- freestanding (110)-oriented monoclinic Hf₀.₅Zr₀.₅O₂ (P21/c) thin film with a thickness of 8 cation layers, alternating Hf and Zr planes, 3 HF adsorbed per 38 Å² cell on each surface: r2SCAN+rVV10 (remark: not checked against measurements; sensitive to the arrangement of H) average Bader charge per cation in cation layer 7 from the higher-E_vac surface 2.68 e, average Bader charge per cation in cation layer 8 from the higher-E_vac surface 2.71 e
- a free-standing (0001) film of 10 cation layers cut from wurtzite (P63mc) ZnO, 2×2 cell, with 2 × (F⁻ added on the positive face and H⁺ added on the negative face) per 36 Å² cell: r2SCAN+rVV10 (remark: not checked against measurements) mean Bader charge of the cations in cation layer 7 from the face the polarization points toward 1.27 e, mean Bader charge of the cations in cation layer 8 from the face the polarization points toward 1.27 e, mean Bader charge of the cations in cation layer 9 from the face the polarization points toward 1.27 e, mean Bader charge of the cations in cation layer 10 from the face the polarization points toward 1.26 e